## (1 0 0) MgNiP surface [P4/nmm], 11.3 Å film
HSE results
electron work function: 4.2 eV

## Pd₃AgZn [C2/m], neutral silver-on-zinc antisite defect (Ag_Zn), 30-atom cell
r2SCAN+D3(BJ) results
average DOS within approximately ±0.4 eV of the Fermi level: 0.436 states/eV per atom

## SbAgSe₂ [R3̄m]
PET-OMat-S (machine-learned potential) results
volume per atom: 24 Å³/atom

## Zr₆CI₁₂ [R3̄], neutral hydrogen in an interstitial position (Hᵢ), 38-atom cell
r2SCAN+rVV10 results
calculated widest DOS gap near the Fermi level EF: 0.525 eV
calculated ε(lowest unoccupied) − ε(highest occupied): 0.168 eV

## CdMn₂Br₆, neutral manganese vacancy (V_Mn) in a sheet, 36-atom cell, from the pure elements
GGA-PBEsol results
formation energy: 1.9 eV

## W5MoIr5Cu [Pm], neutral W vacancy (site 1 of 5), 24-atom cell, from the pure elements
HSE results
remark: doubtful: it includes the strain energy of another functional's geometry
formation energy: 3.8 eV

## ilmenite-type zinc metagermanate, gold atom occupying a zinc lattice site (Au_Zn), 1 in 8
GGA-PBEsol results
remark: doubtful: two programs disagree under PBEsol
substitution energy E_sub: 5.2 eV

## Al4ZrSiO10 [Amm2]
r²SCAN results
volume per atom: 10 Å³/atom

## (0 0 1) Ir₂Ni surface [Pnma], 3.9 Å film
r²SCAN results
electron work function: 4.6 eV

## NbRuNiAl [I4̄m2], iridium atom occupying a ruthenium lattice site (Ir_Ru), 1 in 8
HSE results
average DOS within approximately ±0.4 eV of the Fermi level: 0.365 states/eV per atom

## InSbTe2 [R-3m], (10-10) surface, 7.7 Å film
r²SCAN results
E_vac − E_VBM: 4.6 eV

## stannite Cu2CdSnS4 [I-42m], As substituting for Cd, 1 in 4
WC results
remark: doubtful
total spin magnetic moment of the cell: 0.182 μ_B
largest atomic spin magnetic moment: 0.024 μ_B